r²SCAN predicts that CsCl-type ScAl(110) with one F adatom per surface cell (surface cell area 128 Å²) (remark: the bare face reconstructs in this cell) has a mean Sc–F bond distance across the interface between added atoms and substrate of 2.05 angstrom.